{"compound": "otherwise adsorbate-free Si(001)-2×1 at −1.5% in-plane strain", "system": "reaction BH2* → BH* + H* (decomposition of an adsorbed fragment; the group's H moves to a surface Si atom that is three or more bonds from its site, and its B atom bonds to a surface Si atom that is two bonds from its site) at the two atoms of one dimer (Si-BH2 and Si-H), surface cell area 2.29 nm²", "method": "r2SCAN+rVV10", "remark": "the surface rearranged as it relaxed", "ZPE correction to the activation barrier, measured from the start of the path [eV]": -0.12}
{"compound": "single Au adatom on free-standing graphene containing a reconstructed V2(555-777) divacancy", "method": "rev-vdW-DF2 on r2SCAN+rVV10 geometries", "remark": "not checked against measurements", "cross-layer diffusion barrier starting at the landing site [eV]": 4.83}
{"compound": "the reaction AlHF2* → AlF2* + H* on Al/Co-terminated CoAl(110)", "method": "r2SCAN+rVV10//rev-vdW-DF2", "remark": "the same calculation in rev-vdW-DF2 missed its lab check; the slab's lower magnetic state isn't used", "reaction barrier measured from the adsorbed reactant [eV]": 0.04, "transition-state level on the energy profile, with the gas-phase reactant as zero [eV]": -3.01}
{"compound": "bare C54 TiSi2(001) surface", "system": "tetrakis(dimethylamido)hafnium adsorbed on a full inhibitor layer of acetic acid (bound by AcOH → C2H3O2* + H*; 3.2 per nm²), 1.57 nm² surface unit cell", "method": "optB88-vdW//r2SCAN+rVV10", "remark": "not checked against measurements; the slab has a lower form", "molecular adsorption energy (negative if bound) [eV]": -1.24}
{"compound": "an isolated pair of neutral Mo atoms", "system": "lowest electronic state found, spin-unrestricted", "method": "scalar-relativistic MP2", "remark": "less sure, as one determinant describes the pair poorly; unlike r2SCAN's", "net number of unpaired spins at a separation of 1.8 Å": 2}
{"compound": "a-In–Ga–Zn–O with cation ratio In:Ga:Zn = 2:2:1", "system": "O atom (of a hydroxyl; neighbours Zn at 2.00 Å (which has 4 O), In at 2.18 Å (6 O); H at 0.976 Å; 0.98 Å from the defect) at interstitial H (charge +1; as a hydroxyl; nearest metals Zn at 2.4 Å, Zn at 2.4 Å, In at 2.7 Å, In at 3.4 Å and Ga at 3.5 Å)", "method": "r2SCAN ΔSCF", "remark": "a learned potential made the glass; without the cell's charged background, about 0.2 eV higher per unit of positive charge", "O 1s BE shift vs. mean O BE of the defect-free film [eV]": 1.23}
{"compound": "a-In–Ga–Zn–O with cation ratio In:Ga:Zn = 1:1:4", "system": "O atom (bonded to 1 In and 3 Zn; 3.90 Å from the defect) at interstitial H (charge -1; as a hydroxyl; nearest metals Zn at 2.4 Å, Zn at 2.5 Å, Ga at 2.5 Å, Ga at 2.8 Å and In at 3.2 Å)", "method": "r2SCAN meta-GGA", "remark": "not checked against measurements; a learned potential made the glass; it may ionize in a larger cell; metals trap two of the electrons, and in HSE06 such forms are almost never as stable as charge +1; includes a lasting rearrangement of the glass; without the cell's charged background, about 0.2 eV higher per unit of positive charge; with the core hole its sign may differ", "initial-state O 1s binding energy relative to the average for oxygen in the defect-free film [eV]": -0.86, "initial-state O 1s core-level shift (CLS) from the same atom's binding energy in the pristine structure [eV]": -0.01}
{"compound": "clean W(110)", "system": "butanoic acid adsorbed, 1.13 nm² surface unit cell", "method": "transition-state theory on rev-vdW-DF2//r2SCAN+rVV10", "remark": "this method missed its lab check on desorption; the adsorbed molecule has a nearly broken bond", "Arrhenius parameter Ea of molecular desorption at 250 °C [eV]": 1.91, "log10 of the molecular desorption rate constant in s⁻¹ at 150 °C": -3.9, "log10 of the molecular desorption rate constant in s⁻¹ at 250 °C": 0.5, "log10 of the molecular desorption rate constant in s⁻¹ at 350 °C": 3.4, "log10 of the molecular desorption rate constant in s⁻¹ at 450 °C": 5.5}
{"compound": "gaseous tetrakis(diethylamido)titanium (Ti(NEt2)4)", "system": "C atom (bonded to 3 H and C; one of 8 alike), single molecule in vacuum", "method": "r2SCAN+rVV10", "bond length d(C-H) [Å]": 1.09, "bond distance R(C–C) [Å]": 1.53}
{"compound": "prereaction complex for the ligand exchange WF6(g) + AlI3(g) → WF5I(g) + AlFI2(g)", "system": "total electron spin 0", "method": "PW6B95-D3(BJ)//ωB97X-D3(BJ)", "remark": "not checked against measurements", "enthalpy at 298 K with respect to the infinitely separated reactants [kJ/mol]": -29.5}
{"compound": "the reaction cyclo[CCHCHCHCH]* → cyclo[CCCHCHCH]* + H* on Ni-terminated δ-Ni2Si(100) (axes b < a < c)", "method": "harmonic transition-state theory on optB88-vdW//rev-vdW-DF2", "remark": "the same calculation in rev-vdW-DF2 missed its lab check on barriers", "log10 of the rate constant of the forward reaction in s⁻¹ at 200 °C": 6.6, "log10 of the rate constant of the forward reaction in s⁻¹ at 300 °C": 7.8, "log10 of the rate constant of the forward reaction in s⁻¹ at 400 °C": 8.7, "log10 kb (s⁻¹ per site, unit coverages) at 300 °C": 8.4}
{"compound": "amorphous SiO2 with 2.1 OSiMe3 and 2.1 OH per nm²", "method": "HSE06//r2SCAN+rVV10", "remark": "one small patch, and a learned potential made the glass; the surface is metastable, as it has a lower form; a thin slab's edges, which may be those of its other face", "valence band maximum relative to vacuum [eV]": -7.66}
{"compound": "a-InGaZnO4 cooled at a rate of 3 × 10¹² K/s", "system": "H atom (neighbours Zn at 1.74 Å (which has 3 O), In at 2.07 Å (4 O), In at 2.09 Å (5 O); nearest O at 2.66 and 2.77 Å) at an O vacancy holding one H (charge +1; as H on metal; the missing O was bonded to 2 In and 1 Zn; nearest metals Zn at 1.8 Å, In at 2.1 Å, In at 2.1 Å, Ga at 3.3 Å and Zn at 3.5 Å)", "method": "r2SCAN meta-GGA", "remark": "such values missed their lab check, which had only other elements; a learned potential made the glass; the sign means little, as η is near 1", "²H quadrupolar coupling constant (C_Q) [MHz]": -0.037, "EFG tensor asymmetry": 0.93}
{"compound": "gas-phase reaction Si(CH3)2(N(CH3)2)2 + Si(OH)(OSiH3)3 → Si(OH)(CH3)2(N(CH3)2) + Si(OSiH3)3(N(CH3)2)", "system": "second reactant: a molecular model of a lone silanol; surface modeled: silica", "method": "ωB97X-D3(BJ)", "r_Si–O (new bond in product 1) [Å]": 1.66, "Mayer's bond order for the new silicon-oxygen bond in the first-listed product": 1.20, "q_Hirshfeld(Si) in product 1 [e]": 0.45, "new Si–N bond length in the second product [Å]": 1.69, "Mayer bond order between the newly bonded Si and N atoms in the second product": 1.21, "Si Hirshfeld charge (reaction site, product 2) [e]": 0.57}
{"compound": "Si0.5Ge0.5(100), with OH on each dimer's Si and H on its Ge, on alternate sides of the row", "system": "Si atom (in C3H9Si; bonded to 3 C, and to O of the surface) of the adsorbed product of the step O-H* + SiMe3(NMe2) → O-SiMe3* + HNMe2, coverage 0.82 per nm²", "method": "r2SCAN on r2SCAN+rVV10 geometries", "remark": "one random arrangement of the alloy; the product may have lower forms", "ground-state q_Bader(Si) [e]": 2.93, "net Bader charge of the core-ionized silicon atom, core-hole charge included [e]": 2.23, "screening electrons gained by the adsorbate with the core hole (Bader count, which overstates charge transfer)": 0.25}
{"compound": "amorphous Si3N4 with 4.3 NH2 and 4.3 NH per nm²", "system": "tricarbonyl(trimethylenemethane)ruthenium adsorbed on a full inhibitor layer of butanal (bound by butanal → C4H8O*; 0.9 per nm²), 1.16 nm² cell", "method": "optB88-vdW//r2SCAN+rVV10", "remark": "not checked against measurements; one patch of a glass that a learned potential made; the slab has a lower form", "molecular adsorption energy (negative if bound) [eV]": -0.91}